Calculations on ordered Hf0.5Zr0.5O2 (I41/a) with GGA-PBE (remark: doubtful: it includes the strain energy of another functional's geometry) yield an energy difference ΔE with respect to the Pmmn phase of -0.33 meV per atom.